{"formula": "WNbS2Te2", "sg": "P3m1", "case": "uniaxially strained by -2% along [11-20]", "xc": "rev-vdW-DF2", "cell volume per atom [Å³ per atom]": 22.6}